- ZrO2:Er (Pca2₁, 18.8% cation-site substitution, 4.69% of O sites vacant for charge balance), stress-free, one Zr26Er6O61 SQS, monodomain, 1 = long axis, 3 = polarization direction with fluorite as the nonpolar reference: DFT (r2SCAN) (remark: not checked against measurements; the polar phase is strongly distorted; a more distorted form of the stress-free polar phase is lower) piezoelectric tensor component e33 0.09 C m⁻², piezoelectric tensor component e31 0.71 C m⁻², piezoelectric tensor component e32 -0.26 C m⁻², piezoelectric tensor component e15 0.23 C m⁻², piezoelectric tensor component e24 0.83 C m⁻²
- B-doped wurtzite AlN with B on 4.17% of cation sites, (0001) film, -2% biaxial strain, one Al46B2N48 SQS, single-domain: DFT (PBEsol) (remark: not checked against measurements) piezoelectric tensor component e33 1.18 C m⁻², piezoelectric tensor component e31 -0.73 C m⁻², piezoelectric tensor component e15 -0.47 C m⁻², effective e31 of a clamped film -1.05 C m⁻²
- ZrO2:Sc (Pca2₁, 18.8% cation-site substitution, 4.69% of O sites vacant for charge balance), stress-free, one Zr26Sc6O61 SQS, monodomain, 1 = long axis, 3 = polarization direction with fluorite as the nonpolar reference: hybrid DFT (HSE06) (remark: not checked against measurements; the polar phase is strongly distorted; a more distorted form of the stress-free polar phase is lower; functionals disagree widely) piezoelectric tensor component e33 0.00 C m⁻²
- Hf0.5Zr0.5O2:Ga (Pca2₁, 6.25% cation-site substitution, 1.56% of O sites vacant for charge balance), ε_biax = -3%, (001) film, one Hf15Zr15Ga2O63 SQS, monodomain, axes: 1 long, 3 along P (P = 0 in fluorite): DFT (r2SCAN) (remark: not checked against measurements; functionals disagree widely) piezoelectric tensor component e33 0.11 C m⁻²
- Gd-doped wurtzite GaN with Gd on 4.17% of cation sites, fully relaxed, single Ga46Gd2N48 SQS, single domain: DFT (LDA) (remark: not checked against measurements) piezoelectric tensor component e33 0.90 C m⁻², piezoelectric tensor component e31 -0.48 C m⁻², piezoelectric tensor component e15 -0.34 C m⁻², effective e31 of a clamped film -0.74 C m⁻²
- w-Al0.75Sc0.25N with 6.25% O on the anion sublattice and 2.08% compensating vacancies on the cation sublattice, fully relaxed, single Al35Sc12N45O3 SQS, single domain: DFT (r2SCAN) (remark: not checked against measurements) piezoelectric tensor component e33 1.97 C m⁻², piezoelectric tensor component e31 -0.64 C m⁻², piezoelectric tensor component e15 -0.25 C m⁻², effective e31 of a clamped film -1.56 C m⁻²
- layer-ordered wurtzite AlN with B on 25% of cation sites, all in every second (0001) cation layer, Al36B12N48 supercell, zero stress, monodomain: r²SCAN+rVV10 (remark: not checked against measurements) piezoelectric tensor component e33 1.51 C m⁻², piezoelectric tensor component e31 -0.39 C m⁻², piezoelectric tensor component e15 -0.19 C m⁻², effective e31 of a clamped film -0.81 C m⁻²
- wurtzite GaN with 16.7% Mg and 16.7% Ti on the cation sublattice, fully relaxed, single Ga32Mg8Ti8N48 SQS, single domain: DFT (r2SCAN) (remark: not checked against measurements) piezoelectric tensor component e33 1.07 C m⁻², piezoelectric tensor component e31 -0.40 C m⁻², piezoelectric tensor component e15 -0.21 C m⁻², effective e31 of a clamped film -0.80 C m⁻²
- HfO2 (polar orthorhombic, No. 29) doped with Al and Ta on 6.25% and 6.25% of the cation sites respectively, ε_biax = 0%, (001) film, one Hf28Al2Ta2O64 SQS, monodomain, axes: 1 long, 3 along P (P = 0 in fluorite): r²SCAN+rVV10 (remark: not checked against measurements) piezoelectric tensor component e33 -1.52 C m⁻², piezoelectric tensor component e31 -2.33 C m⁻², piezoelectric tensor component e32 -1.67 C m⁻², piezoelectric tensor component e15 -0.40 C m⁻², piezoelectric tensor component e24 0.64 C m⁻²
- wurtzite AlN with 16.7% Mg and 16.7% Zr on the cation sublattice, (0001) film, +3% biaxial strain, one Al32Mg8Zr8N48 SQS, single-domain: DFT (r2SCAN) (remark: not checked against measurements) piezoelectric tensor component e33 3.31 C m⁻², piezoelectric tensor component e31 -0.55 C m⁻², piezoelectric tensor component e15 -0.09 C m⁻², effective e31 of a clamped film -2.92 C m⁻²
- polar orthorhombic (Pca21) ZrO2 with Mg on 3.12% of the cation sites and W on 3.12% of the cation sites, stress-free, one quasi-random Zr30MgWO64 cell, single domain, axis 1 the long one and 3 along the polarization as counted from fluorite: DFT (r2SCAN) (remark: not checked against measurements) piezoelectric tensor component e33 -1.72 C m⁻², piezoelectric tensor component e31 -2.64 C m⁻², piezoelectric tensor component e32 -2.09 C m⁻², piezoelectric tensor component e15 -0.40 C m⁻², piezoelectric tensor component e24 0.70 C m⁻²
- polar orthorhombic (Pca21) Hf0.5Zr0.5O2 with Ce on 6.25% of the cation sites, stress-free, one quasi-random Hf15Zr15Ce2O64 cell, single domain, axis 1 the long one and 3 along the polarization as counted from fluorite: DFT (PBEsol) (remark: not checked against measurements) piezoelectric tensor component e33 -1.52 C m⁻², piezoelectric tensor component e31 -1.49 C m⁻², piezoelectric tensor component e32 -1.59 C m⁻², piezoelectric tensor component e15 -0.20 C m⁻², piezoelectric tensor component e24 0.72 C m⁻²
- wurtzite GaN with Zn on 16.7% of the cation sites and Zr on 16.7% of the cation sites, (0001) film at -2% biaxial strain, one quasi-random Ga32Zn8Zr8N48 cell, single domain: DFT (r2SCAN) (remark: not checked against measurements) piezoelectric tensor component e33 1.09 C m⁻², piezoelectric tensor component e31 -0.65 C m⁻², piezoelectric tensor component e15 -0.39 C m⁻², effective e31 of a clamped film -1.07 C m⁻²
- wurtzite AlN with 16.7% In and 16.7% Y on the cation sublattice, fully relaxed, single Al32In8Y8N48 SQS, single domain: r²SCAN+rVV10 (remark: not checked against measurements) piezoelectric tensor component e33 1.65 C m⁻², piezoelectric tensor component e31 -0.67 C m⁻², piezoelectric tensor component e15 -0.42 C m⁻², effective e31 of a clamped film -1.35 C m⁻²
- wurtzite Al0.75Sc0.25N in which Be replaces 2.08% of the cations and O replaces 2.08% of the anions, fully relaxed, single Al35Sc12BeN47O SQS, single domain: DFT (PBEsol) (remark: not checked against measurements) piezoelectric tensor component e33 2.39 C m⁻², piezoelectric tensor component e31 -0.72 C m⁻², piezoelectric tensor component e15 -0.26 C m⁻², effective e31 of a clamped film -2.10 C m⁻²
- polar orthorhombic (Pca21) ZrO2 with Tb on 6.25% of the cation sites and compensating vacancies on 1.56% of the O sites, stress-free, one quasi-random Zr30Tb2O63 cell, single domain, axis 1 the long one and 3 along the polarization as counted from fluorite: r²SCAN+rVV10 (remark: not checked against measurements) piezoelectric tensor component e33 -1.24 C m⁻², piezoelectric tensor component e31 -0.81 C m⁻², piezoelectric tensor component e32 -1.68 C m⁻², piezoelectric tensor component e15 -0.04 C m⁻², piezoelectric tensor component e24 0.83 C m⁻²